Computed values

[DFT (r2SCAN)] (11-20) MnCuGa surface (P-6m2), 8.1 Å film: electron work function = 4.7 eV
[r2SCAN+SOC] (001) Ga2AsSb surface (P21), 10.9 Å film: electron work function = 3.9 eV